We ran PET-MAD-S 1.6+D3(BJ) (machine-learned potential) on ordered Mg0.25Zn0.75S (P-43m) and found that its longitudinal speed of sound in a polycrystal is 5.569 km/s, its transverse speed of sound in a polycrystal is 2.852 km/s and its elastic Debye temperature is 350.5 K.

We ran HSE06+D3(BJ) on PF3 (P63) and found that its calculated smallest direct gap is 7.547 eV.

When BaLiPt (P4/nmm) is calculated with DFT-PBEsol, the calculated band gap is 0.00 eV.

We ran GLLB-SC on cubic Hf3N4 (uniaxial [111] strain of +2.4%) and found that its mean electron effective mass is 0.46 m_e.

When InMnGaF6 (P312) is calculated with MS2, the formation energy is -2.21 eV/atom.

When CrZn3 (I4/mmm) (spins alternating (110) planes) is calculated with MS0 (remark: doubtful: it includes the strain energy of another functional's geometry), the energy relative to the ferromagnetic start is 22.18 meV per Cr atom.

When chalcopyrite AgGaTe2 ((001) in-plane biaxial strain of +0.5%) is calculated with DFT-HSE06, the strain normal to the (001) plane is -0.647 %.

We ran PBEsol+DMFT on Sc2PdSb3 (P-4m2) ((001) in-plane biaxial strain of -1.5%) and found that its largest lasting moment of a d shell in the paramagnet is 0.015 μB, its largest instantaneous moment of a d shell is 0.687 μB and its mass enhancement of the quasiparticles is 1.004.

When Re2IrNi3Ga2 (P-4m2) is calculated with BEEF-vdW, the formation energy is 0.03 eV/atom.

When H4MnNBr3 (P63) is calculated with DFT-r2SCAN (remark: not the ground state), the net magnetic moment is 0.56 μB/atom.

When ordered Mg0.5Zn0.5O (Cm) is calculated with DFT-r2SCAN, the mean electron effective mass is 0.30 m_e.

When Ba2FeBiO6 (Fm-3m) is calculated with PBEsol+SOC (remark: not the ground state), the net magnetic moment is 0.30 μB/atom.